Compound, Symmetry, Functional, Result
hexagonal HgMg3, "P63/mmc, No. 194", r2SCAN, ρ_calc 5.29 g/cm^3; ΔE vs. competing phases 27 meV per atom; atomization energy per atom 1.55 eV atom⁻¹; DOS(E_F) 0.25 per eV per atom
monoclinic CaCrLaO6V, "Pc, No. 7", r²SCAN+rVV10, ρ_calc 5.62 g/cm^3; ΔE vs. competing phases 14 meV per atom; atomization energy per atom 6.38 eV atom⁻¹